First-principles data

We ran PBEsol on the P_i⁰ defect in CaCsP (P4/nmm) (calculated in a cell of 48 atoms) and found that its calculated largest gap near EF is 1.271 eV and its calculated energy gap between occupied and unoccupied states is 0.095 eV.